{"formula": "BaTaRhO6", "sg": "No. 149", "case": "Cl_O, with 16.7% chlorine", "xc": "HSE06", "remark": "doubtful", "theoretical largest energy gap near the Fermi level [eV]": 1.766}